Calculated properties

Within LDA, the (112̄0) surface of ordered In₀.₅Al₀.₅Sb (space group P3m1, no. 156) (4.5 Å slab) (remark: doubtful: it includes the strain energy of another functional's geometry) is found to have a surface energy of 0.48 J/m2.